First-principles data

* GaTaO4 (Cmmm, #65), +2% uniaxial strain along [010]: vdW-DF2 energy relative to the unstrained cell 2.394 meV/atom, uniaxial stress, positive in tension 3.366 GPa
* In5NP4 (R3m, #160), +1.5% uniaxial strain along [0001]: HISS volume 23.2 Å³/atom
* SrPdZn3 (I4mm, #107): PET-OMat-S (machine-learned potential) (remark: without LO-TO splitting) top optical phonon 176 cm-1
* kotulskite (PdTe), +1% biaxial strain in the (0001) plane, other dimensions held: TPSS density of states within about 0.2 eV of the Fermi level 0.529 states/eV per atom, mean Fermi velocity 5.709 10⁵ m/s, energy relative to the unstrained cell 3.041 meV/atom, mean in-plane stress, positive in tension 2.273 GPa
* ScTiCu4GeAl (P4/mmm, #123): r2SCAN density 6.656 g/cm³, mean distance to the nearest neighbour 2.601 Å, lattice constant a 4.240 Å, lattice constant c 6.198 Å, mean distance from the Ge site to its 8 nearest neighbours 2.679 Å
* GeTe2 (P4_2/mnm, #136): SOGGA11 density of states within about 0.2 eV of the Fermi level 0.834 states/eV per atom
* L10 VPt, +1% uniaxial strain along [001]: PBEsol density of states within about 0.2 eV of the Fermi level 0.702 states/eV per atom, mean Fermi velocity 4.588 10⁵ m/s, energy relative to the unstrained cell 1.488 meV/atom, uniaxial stress, positive in tension 3.697 GPa
* Mg3Zr (P4/mmm, #123): PBEsol energy of formation 0.01 eV/atom
* Sn2GeSi9 (P3m1, #156), +2.4% uniaxial strain along [0001], other dimensions held: r2SCAN density of states within about 0.4 eV of the Fermi level 0.114 states/eV per atom, energy relative to the unstrained cell 7.454 meV/atom, uniaxial stress, positive in tension 4.275 GPa
* TiGaO3 (R-3): PBEsol volume 10.1 Å³/atom
* RuAuO3 (Pmmm, #47): MACE-MPA-0 (machine-learned potential) (remark: doubtful: it relaxed to a cell whose proportions differ from the given one's by over 8%; without LO-TO splitting) top optical phonon 722 cm-1
* WRh3 (P6_3/mmc, #194): PBEsol+DMFT largest lasting moment of a d shell in the paramagnet 0.079 μB, largest instantaneous moment of a d shell 1.277 μB, mass enhancement of the quasiparticles 1.145